Computed values

Formula	Symmetry	Case	Theory	Remark	Result
InGaZnO4 (IGZO)	P2/m	substitutional Tc on the Ga site, Ga and Zn ordered in rows, charge +1, spin 3/2, about Cs symmetry, nucleus: Tc with 5 O at 1.89 to 2.09 Å, part of the defect and with the most spin	HSE	not checked against measurements	quadrupole coupling constant C_Q of ⁹⁹Tc -53.4 MHz; EFG asymmetry parameter η 0.19
bilayer of GaSe-type Ga2SSe (S-Ga-Ga-Se from the bottom) on GaSe-type Ga2SSe (Se-Ga-Ga-S from the bottom) in AbbA AccA stacking	-	bottom-up stacking notation, uppercase anions	rev-vdW-DF2	not checked against measurements; sensitive to the choice of valence shells	stacking energy relative to AbbA BaaB 66.58 meV per unit cell; interlayer spacing d (between the facing atomic planes) 3.752 Å
polar orthorhombic HfO2 (space group Pca2_1) with 3.12% of the cations replaced by Sc and 3.12% by V	-	stress-free, one Hf30ScVO64 SQS, monodomain, 1 = long axis, 3 = polarization direction with fluorite as the nonpolar reference	HSE	not checked against measurements	33 component of the piezoelectric strain tensor d -1.8 pm/V; 31 component of the piezoelectric strain tensor d -7.6 pm/V; 32 component of the piezoelectric strain tensor d -1.3 pm/V; 15 component of the piezoelectric strain tensor d -8.1 pm/V; 24 component of the piezoelectric strain tensor d 5.5 pm/V; clamped-film piezoelectric coefficient d33,f along c -3.80 pm/V
3C-SiC	-	B_Si–P_Si pair, 3C polytype, charge 0, Cs symmetry, local vibrational mode: the highest of 4, mostly of atoms other than the defect's P and B, in a phonon gap	r²SCAN	-	fraction of the mode's kinetic energy on a C atom 1.83 Å from the defect's P atom (larger fraction of 2 such atoms) 0.31; squared amplitude of the normalised mass-weighted eigenvector on a C atom 1.83 Å from the defect P, smaller of 2 such values 0.31; fraction of the mode's kinetic energy on a C atom 1.84 Å from the defect's P atom 0.15
initially bare Au(111), after adsorbing 10.3 Cl per nm²	-	reaction HCl(g) → Cl(surface) + 1/2 H2(g), 0.87 nm² cell	rev-vdW-DF2//r2SCAN+rVV10	r2SCAN+rVV10 missed its lab check; a rebuilt layer, which a real surface needn't reach	average reaction energy from zero to this coverage 0.04 eV
polar orthorhombic (Pca21) HfO2 with Sc on 6.25% of the cation sites and compensating vacancies on 1.56% of the O sites	-	(111) film at -1% biaxial strain, one quasi-random Hf30Sc2O63 cell, uniform polarization reversal through the tetragonal structure	r2SCAN+rVV10	not checked against measurements	transition-state energy for polarization switching, relative to the initial polar state 64.4 meV per formula unit; total energy change on polarization reversal with the dopant configuration frozen 4.5 meV per formula unit; P_s = ΔP/2 along the c axis 52.1 μC cm⁻²; out-of-plane P_s 30.7 μC cm⁻²
O-site Cl dopant in amorphous InGaZnO (In/Ga/Zn = 3/1/1)	-	charge +1, as a chloride ion, with Cl bonded to In at 2.59 Å, In at 2.71 Å, In at 2.92 Å, In at 2.97 Å	r²SCAN	a learned potential made the glass	wavenumber of the highest harmonic normal mode of the defect in a frozen host 242 cm-1; q_Bader of that Cl -0.66 e
clean Si(001)-2×1	-	reaction SiH2Br2(g) → SiH2Br* + Br* (dissociative adsorption; the two halves go to the two atoms of one dimer) at whichever two nearby dimer atoms give the lowest path (bare Si and bare Si), 2.36 nm² cell	transition-state theory on HSE06-D3(BJ)//r2SCAN+rVV10	r2SCAN+rVV10 missed its lab check on barriers	log10(k/s⁻¹) from the adsorbed state at 400 °C 11.1; log10(k/s⁻¹) from the adsorbed state at 600 °C 11.3; log10(k/s⁻¹) from the adsorbed state at 800 °C 11.4
Mo3 Si1	Pm-3n, #223	Ta_i	r²SCAN	not checked against measurements; it pushes an atom of Mo off its site	E_sol(Ta) vs. bulk Ta 7.29 eV
non-crystalline Ga-Zn oxide of metal composition Ga:Zn = 1:1	-	Zn atom (bonded to 4 O; 2.75 Å from the defect) at interstitial H (charge +1; as a hydroxyl; nearest metals Zn at 2.4 Å, Zn at 2.4 Å, Zn at 2.6 Å, Ga at 2.7 Å and Zn at 2.7 Å)	r²SCAN	such values missed their lab check; a learned potential made the glass; includes a lasting rearrangement of the glass	⁶⁷Zn quadrupolar coupling constant C_Q -15.2 MHz; EFG asymmetry parameter η 0.35
Ni2Al3	P-3m1	D513 structure, in tension along [10-10], other stresses relaxed	r²SCAN	-	tensile modulus at low strain 238 GPa
the gas-phase dissociation Ge(GeH3)Cl3 → Ge(GeH3)Cl2 + Cl	-	-	CCSD(T)//ωB97X-D3(BJ)	not checked against measurements	bond strength (BDE, 0 K) 3.89 eV
amorphous SiO2 with 4.1 OH per nm²	-	reaction O-H* + SiMe2Cl2 → O-SiMe2Cl* + HCl (first ligand exchange), 1.45 nm² cell	rev-vdW-DF2//r2SCAN+rVV10	r2SCAN+rVV10 missed its lab check on barriers; one patch of a glass that a learned potential made	forward barrier from the adsorbed state 1.28 eV; transition-state energy relative to the separated reactants 0.49 eV; reverse barrier height measured from the adsorbed product state 1.10 eV; overall ΔE‡ including the desorption step (greatest rise from any state to any that follows it) 1.28 eV
CH3 adlayer on Al-terminated tetragonal D0₂₃ ZrAl3(110)	-	supercell area of 1.47 nm²	r2SCAN+rVV10//rev-vdW-DF2	not checked against measurements; the surface itself rearranges	integral adsorption energy per adsorbate at 6.8 nm⁻² (negative if bound) -1.90 eV; integral adsorption energy per adsorbate at 10.2 nm⁻² (negative if bound) -1.75 eV
reaction H2O + TiF3(NH2) → NH3 + TiF3(OH) in aqueous solution	-	undissociated species, c = 1 mol/L, pure H2O as implicit solvent only	DLPNO-CCSD(T)/CBS//B3LYP-D4 plus ωB97M-V/SMD solvation	checked against only a few measurements	free-energy change ΔG from reactants to products at 25 °C -49.8 kJ mol⁻¹
reaction Rh(EtCp)(cod)(g) + 9/2 CH3OH(g) → Rh(s) + 15/2 C2H4(g) + 9/2 HCHO(g)	-	cod: 1,5-cyclooctadiene	ωB97M-V with measured sublimation enthalpies	this method missed its lab check	reaction enthalpy at 298 K 6.61 eV
a Ga vacancy near the interface of Al2O3 on As-terminated In0.5Ga0.5As(001)	-	2.4 Å into the In0.5Ga0.5As from interface 1, the upper As-terminated (001) face of In0.5Ga0.5As against Al2O3, at a site bonded to 4 As	HISS	one site in one model; shallow levels aren't counted; the defect moves or rebonds away from this site; includes a wider rearrangement of the stack	thermodynamically stable charge state for E_F at the In0.5Ga0.5As valence band maximum 1 e; most stable defect charge when the Fermi energy is at the bottom of the In0.5Ga0.5As conduction band -1 e
wurtzite AlN with Mg on 16.7% of the cation sites and Si on 16.7% of the cation sites	-	(0001) film at +1% biaxial strain, one quasi-random Al32Mg8Si8N48 cell, uniform polarization reversal through the layered hexagonal structure	HSE06 on r2SCAN+rVV10 geometries	not checked against measurements	transition-state energy for polarization switching, relative to the initial polar state 364.0 meV per formula unit
near-interfacial V_In defect with one H atom added, a-HfO2 on a-In2O3	-	depth in a-In2O3 = 0.8 Å, relative to interface 1	HSE	one site in one model	total spin magnetization in charge state +1 1 μ_B; closest-neighbor bond length of the H atom, to O, charge state +1 0.990 Å; IAO atomic charge of H for the defect in charge state +1 0.39 e; maximum on-site spin moment from Hirshfeld partitioning, on O, charge state +1 0.49 μ_B
non-crystalline In-Zn oxide of metal composition In:Zn = 1:1	-	O atom (bonded to 1 In and 3 Zn; 3.69 Å from the defect) at interstitial H (charge -1; as a hydroxyl; nearest metals In at 2.6 Å, Zn at 2.6 Å, In at 2.6 Å, In at 2.9 Å and Zn at 2.9 Å)	HSE06 on r2SCAN geometries	such values missed their lab check; a learned potential made the glass; metals trap two of the electrons, and in HSE06 such forms are almost never as stable as charge +1; includes a lasting rearrangement of the glass	nuclear quadrupole coupling constant C_Q of ¹⁷O 4.04 MHz
a free-standing (011) film of 8 cation layers cut from polar orthorhombic (Pca21) ZrO2	-	polar axis c, with 1 × (3 O replaced by 2 N) on each face per 38 Å² cell	r2SCAN+rVV10	not checked against measurements; includes the effect of the field from its faces' net charge; the bare film is only metastable	substitution energy relative to the bare film per 3 O replaced with 2 N, with NH3 as reactant and H2O as product (negative if favourable) 4.214 eV
isolated HfO2(011) slab of 5 cation layers cleaved from the bulk polar orthorhombic Pmn21 phase	-	Miller indices referred to the 3.4 × 5.1 × 3.8 Å cell, 1 HF per face per 43 Å² surface cell, face labels follow the polarization of the film as cut	r2SCAN on r2SCAN+rVV10 geometries	not checked against measurements	ΔE_bulk of the parent phase relative to the m-phase (P21/c) 125.0 meV per cation
non-crystalline In-Ga oxide of metal composition In:Ga = 1:2	-	O atom (bonded to 1 In and 2 Ga; 3.69 Å from the defect) at interstitial H (charge +1; as a hydroxyl; nearest metals Ga at 2.6 Å, Ga at 2.6 Å, Ga at 2.7 Å, Ga at 3.1 Å and In at 3.3 Å)	r²SCAN	not checked against measurements; a learned potential made the glass; includes a lasting rearrangement of the glass; without the cell's charged background, about 0.2 eV higher per unit of positive charge; with the core hole its sign may differ	initial-state O 1s core-level binding energy shift relative to the O average in the defect-free film 0.29 eV; O 1s binding energy shift in the initial-state approximation, relative to the same atom without the defect 0.14 eV
quartz-type GeO2	-	Al_Ge–F_O pair, charge -1, spin 1/2, about C1 symmetry, nucleus: O with 2 Ge at 1.72 to 1.79 Å, 1.79 Å from the atom with the most spin	DD-PBE0 on HSE06 geometries	this charge is never the stable one	a_iso(¹⁷O) -95.7 MHz; ¹⁷O dipolar hyperfine coupling T (A∥ = a_iso + 2T) -10.2 MHz; ¹⁷O quadrupole coupling constant -7.93 MHz; Voronoi spin population of the atom 0.066 electrons
the gas-phase ligand exchange TaH3F2 + AlH3 → TaH4F + AlH2F	-	-	collision-limit rate theory on r2SCAN-D4//ωB97X-D3(BJ)	not checked against measurements; no saddle was found, and the real rate may be far lower; the pair may be trapped as a complex	decadic logarithm of an upper limit on the reaction rate constant in cm³ per molecule per second at 100 °C in the high-pressure limit -15.2; decadic logarithm of an upper limit on the reaction rate constant in cm³ per molecule per second at 200 °C in the high-pressure limit -13.6; decadic logarithm of an upper limit on the reaction rate constant in cm³ per molecule per second at 300 °C in the high-pressure limit -12.6; decadic logarithm of an upper limit on the reaction rate constant in cm³ per molecule per second at 400 °C in the high-pressure limit -11.8
In-N bond breaking by OH⁻(aq) in InN modeled as an In(NH2)2(NH3)-NHIn(NH2)2(NH3) cluster	-	3 additional explicit water molecules, 1 M etchant, hydrolysis	PBE0-D3(BJ)/SMD//B3LYP-D4	this method missed its lab check; the metal has fewer neighbors than in many solids, so may react far more easily than its film; the metal may hold too few waters; ωB97M-V's barriers on metals are below measured ones; forms with a further bridge, which can be much lower, were left out	activation free energy at 25 °C (largest rise from the reactants or any earlier minimum) 41.0 kJ mol⁻¹; log10 of the pseudo-first-order Eyring rate constant per bond in s⁻¹ at 25 °C and 1 mol/L etchant 5.6
reaction Al(hfac)Cl* → AlCl* + hfac* on Al/Cu-terminated θ-CuAl2(101)	-	hfac: hexafluoroacetylacetonate	RPBE//rev-vdW-DF2	the saddle has no imaginary mode on a rigid slab	activation energy (E_a) relative to the adsorbed reactant state 1.39 eV
initial intermediate in the aqueous NH3-mediated hydrolysis of the Si-N linkage in Si(NHSiH3)(NH2)2-NHSiH3 (a molecular model of silicon nitride)	-	3 further explicit waters, etchant at 1 mol/L, associative path; at this point: adduct	ωB97M-V/SMD//B3LYP-D4	-	Si-N Wiberg bond order (bond to the leaving group) 0.73; IAO charge on the central Si atom 1.69 e; intrinsic atomic orbital (IAO) charge of the departing nitrogen -1.17 e; Wiberg bond order of the new Si–O bond 0.45
amorphous In-Ga oxide (In:Ga = 2:1)	-	O atom (bonded to 4 In; to 3 In without the defect; 3.81 Å from the defect) at an O vacancy (charge 0; the missing O was bonded to 4 In; nearest metals In at 1.7 Å, In at 1.9 Å, In at 2.3 Å, In at 2.4 Å and Ga at 3.5 Å)	r²SCAN	not checked against measurements; a learned potential made the glass; it may ionize in a larger cell; with the core hole its sign may differ	initial-state O 1s core-level binding energy shift relative to the O average in the defect-free film -0.07 eV; O 1s binding energy shift in the initial-state approximation, relative to the same atom without the defect 0.34 eV
single adatom of Mn at a step of type A (square microfacet) on Zn(0001)	-	-	r2SCAN+rVV10	this method missed its lab check on barriers; the adatom is metastable, as it's lower once it enters or rearranges the surface	energy barrier for adatom hops across the upper terrace 0.081 eV; energy barrier for hops parallel to the step, at its lower edge 0.117 eV; activation energy for hopping down over the step edge, starting at the upper edge 0.138 eV; saddle-point energy for hopping down the step relative to the terrace-diffusion saddle point 0.057 eV; interlayer diffusion barrier by the exchange (push-out) mechanism, from the upper step edge 0.081 eV; excess energy of the exchange-descent transition state over the terrace-diffusion transition state 0.000 eV
amorphous In-Ga oxide (In:Ga = 1:1)	-	In atom (bonded to 5 O; to 6 O without the defect; 1.93 Å from the defect) at an O vacancy with one H 2.6 Å away (charge -1; as H on metal; the missing O was bonded to 2 In and 1 Ga; the metals nearest to the vacant site are Ga at 1.6 Å, In at 1.9 Å, In at 2.0 Å, Ga at 3.6 Å and In at 3.7 Å)	r²SCAN	not checked against measurements; a learned potential made the glass; metals trap two of the electrons, and in HSE06 such forms are almost never as stable as charge +1; without the cell's charged background, about 0.2 eV higher per unit of positive charge; with the core hole its sign may differ	initial-state In 1s core-level binding energy shift relative to the In average in the defect-free film 0.01 eV; In 1s binding energy shift in the initial-state approximation, relative to the same atom without the defect 0.52 eV
gaseous TiMe4	-	name: tetramethyltitanium	G0W0@ωB97X-D3(BJ)//ωB97X-D3(BJ)	not checked against measurements	BE of occupied level 1 (levels counted from the highest, degeneracies grouped) 9.6 eV; BE of occupied level 2 (levels counted from the highest, degeneracies grouped) 10.4 eV; BE of occupied level 3 (levels counted from the highest, degeneracies grouped) 13.4 eV; BE of occupied level 4 (levels counted from the highest, degeneracies grouped) 13.9 eV; BE of occupied level 5 (levels counted from the highest, degeneracies grouped) 21.5 eV